{"compound": "barium tartrate", "space_group": "P21/c", "method": "r2SCAN+rVV10", "electric field gradient (EFG) V_zz at barium nuclei [×10²¹ V/m²]": 9.34, "Ba quadrupolar asymmetry parameter η_Q": 0.97, "size of the Ba NMR quadrupolar coupling C_Q [MHz]": 53.3, "Ba NQR frequency ν_NQR (highest line) [MHz]": 30.6}
{"compound": "Rb3TeF8", "space_group": "I-42m", "method": "r2SCAN", "electric field gradient (EFG) V_zz at tellurium nuclei [×10²¹ V/m²]": -3.65, "Te quadrupolar asymmetry parameter η_Q": 0.00}
{"compound": "Ti2AuGa3", "space_group": "Imm2", "method": "r2SCAN", "electric field gradient (EFG) V_zz at titanium nuclei [×10²¹ V/m²]": -6.20, "Ti quadrupolar asymmetry parameter η_Q": 0.09, "size of the Ti NMR quadrupolar coupling C_Q [MHz]": 37.0, "Ti NQR frequency ν_NQR (highest line) [MHz]": 7.93}
{"compound": "Ag2TeF6", "space_group": "P42/mnm", "method": "r2SCAN", "electric field gradient (EFG) V_zz at silver nuclei [×10²¹ V/m²]": 2.99, "Ag quadrupolar asymmetry parameter η_Q": 0.79, "electric field gradient (EFG) V_zz at tellurium nuclei [×10²¹ V/m²]": 1.51, "Te quadrupolar asymmetry parameter η_Q": 0.52}
{"compound": "La2ScRh3Ge4", "space_group": "P-4m2", "method": "r2SCAN", "electric field gradient (EFG) V_zz at lanthanum nuclei [×10²¹ V/m²]": 5.65, "La quadrupolar asymmetry parameter η_Q": 0.35, "size of the La NMR quadrupolar coupling C_Q [MHz]": 28.2, "La NQR frequency ν_NQR (highest line) [MHz]": 5.96, "electric field gradient (EFG) V_zz at scandium nuclei [×10²¹ V/m²]": 1.35, "Sc quadrupolar asymmetry parameter η_Q": 0.00}
{"compound": "Pd3ZnIn2", "space_group": "P4/mmm", "method": "r2SCAN", "electric field gradient (EFG) V_zz at zinc nuclei [×10²¹ V/m²]": 0.76, "Zn quadrupolar asymmetry parameter η_Q": 0.00, "size of the Zn NMR quadrupolar coupling C_Q [MHz]": 2.24, "Zn NQR frequency ν_NQR (highest line) [MHz]": 0.672, "electric field gradient (EFG) V_zz at indium nuclei [×10²¹ V/m²]": -1.05, "In quadrupolar asymmetry parameter η_Q": 0.00}
{"compound": "MgTiCu4Al2", "space_group": "P4/mmm", "method": "r2SCAN", "electric field gradient (EFG) V_zz at magnesium nuclei [×10²¹ V/m²]": 0.03, "electric field gradient (EFG) V_zz at titanium nuclei [×10²¹ V/m²]": -0.96, "Ti quadrupolar asymmetry parameter η_Q": 0.00, "size of the Ti NMR quadrupolar coupling C_Q [MHz]": 5.75, "Ti NQR frequency ν_NQR (highest line) [MHz]": 1.23, "electric field gradient (EFG) V_zz at copper nuclei [×10²¹ V/m²]": -1.34}
{"compound": "LaMgAg2In2", "space_group": "P-3m1", "method": "r2SCAN", "electric field gradient (EFG) V_zz at lanthanum nuclei [×10²¹ V/m²]": -2.78, "La quadrupolar asymmetry parameter η_Q": 0.00, "size of the La NMR quadrupolar coupling C_Q [MHz]": 13.8, "La NQR frequency ν_NQR (highest line) [MHz]": 2.97, "electric field gradient (EFG) V_zz at magnesium nuclei [×10²¹ V/m²]": -0.24, "Mg quadrupolar asymmetry parameter η_Q": 0.00}